Simulation summary

Task: estimate the DFT (PBEsol) result for trigonal AlBN₂ in P3m1, no. 156 (-2% uniaxial deformation along [112̄0]).
Answer: me* 0.49 mₑ

Q: What does revTPSS give for orthorhombic YGaAlN₃ in Imm2, no. 44?
A: The directionally averaged hole effective mass (harmonic mean) is 0.407 mₑ.

Task: estimate the PBE+D3(BJ) result for NbMoS4 in Pm.
Answer: formation enthalpy -1.10 eV/atom

Q: What does DFT (PBE) give for rhombohedral GaAlO₃ in R3̄c, no. 167?
A: The directionally averaged hole effective mass (harmonic mean) is 0.785 mₑ.

Q: What does SCAN give for K2CaC2O6 in R-3m?
A: The me* is 0.78 mₑ.

Q: What does WC give for Co4MgGe in P-6m2?
A: The magnetization M is 0.67 μB per atom.

Q: What does DFT (PBEsol) give for rhombohedral ScZnAlO₄ in R3m, no. 160 (remark: doubtful)?
A: The directionally averaged hole effective mass (harmonic mean) is 1.081 mₑ.

Task: estimate the DFT (PBEsol) result for Si2SnGeO8 in Cmm2.
Answer: average volume per atom 9.3 Å3/atom